DFT results

When one NH3 molecule in amorphous SiOCN containing 11 atomic percent hydrogen (modeled as Si40O40N18C10H14) (at one cell's bottleneck, in a ring of 8 Si, 1 C, 2 N and 5 O atoms, centred 2.03 Å from the nearest atom of the undisturbed glass, closest contact H to H 2.07 Å, at the transition state) is calculated with r2SCAN+rVV10 (remark: the glass is a bond-switching model), the harmonic wavenumber of the guest with the glass held still (7th highest mode) is 420 cm-1, the harmonic wavenumber of the guest with the glass held still (8th highest mode) is 310 cm-1, the harmonic wavenumber of the guest with the glass held still (9th highest mode) is 280 cm-1, the harmonic wavenumber of the guest with the glass held still (10th highest mode) is 260 cm-1 and the harmonic wavenumber of the guest with the glass held still (11th highest mode) is 230 cm-1.